| Compound | Symmetry | Theory | V/N [Å³/atom] |
|---|---|---|---|
| BrCl$_3$CsLi$_2$Rb | Cm | MS1 | 30.2 |
| Sc$_2$SeSi | P4/mmm | DFT (PBEsol) | 19.6 |